First-principles data

With r2SCAN meta-GGA, we obtain for SrPd4CuSn2 (R-3m) a ρ × λ (worst axis) of 26.5 ×10⁻¹⁶ Ω m².
With r2SCAN meta-GGA, we obtain for W2MoCr (P4/mmm) a ⟨q_Bader⟩(W) of -0.15 e, a ⟨q_Bader⟩(Mo) of 0.02 e and a ⟨q_Bader⟩(Cr) of 0.27 e.
Calculations on HoTl3I6 (C2) with r²SCAN+rVV10 yield a NN Ho–I separation of 3.01 Å and a NN Tl–I separation of 3.38 Å.
Calculations on MnAgNaTe3 (P21/m) with r²SCAN+rVV10 yield a NN Ag–Te separation of 2.76 Å, a NN Mn–Te separation of 2.77 Å and a NN Na–Te separation of 3.29 Å.
With r2SCAN meta-GGA, we obtain for Al2AgCu5 (Pbam) an Im ε_inter at ħω = 3 eV of 12 and an Im ε_inter at ħω = 5 eV of 6.4.
Calculations on Al3GaPt4Sr2 (P-4m2) with r2SCAN meta-GGA yield an unsigned quadrupole coupling constant (QCC) of Ga of 3.74 MHz and a maximum gallium nuclear quadrupole resonance (NQR) frequency of 1.87 MHz.
Calculations on Y6AlS5 (C2/m) with r2SCAN meta-GGA yield a real part ε1 of the complex permittivity for 633 nm light of -0.86 and an ε2 at 633 nm of 8.7.
With r²SCAN shifted to the HSE06 gap, we obtain for PuCa2SrO6 (R3) a n∞ of 1.96, an ε_inf of 3.85, a n at 589 nm of 2.02, a zero-frequency electronic birefringence Δn(0) of 0.028, an optical anisotropy Δn (589 nm) of 0.036 and an Abbe number of 17.
Calculations on Pt3NiSr2Sb4 (P-4m2) with r2SCAN meta-GGA yield a strontium 4d density of states at the Fermi energy per eV per strontium atom of 0.38, a nickel 3d density of states at the Fermi energy per eV per nickel atom of 1.08, a platinum 5d density of states at the Fermi energy per eV per platinum atom of 0.34, an antimony 5s density of states at the Fermi energy per eV per antimony atom of 0.072 and an antimony 5p density of states at the Fermi energy per eV per antimony atom of 0.46.
Calculations on Hf2Zr3In (Pmc21) with r2SCAN meta-GGA yield a real part ε1 of the complex permittivity for 633 nm light of -1.1 and an ε2 at 633 nm of 25.
With r²SCAN+rVV10, we obtain for RbTlPaBr6 (P-31c) an energy offset ΔE to the next same-spin valence band of 0.00 eV and a depth of the opposite-spin valence-band top below the VBM of 1.86 eV.
With r2SCAN meta-GGA, we obtain for GaAg2Mg7 (P3m1) a spectral width of the hyperbolic regime of 0.00 eV and an average interband contribution to Im(ε) in the 800–2500 nm range of 36.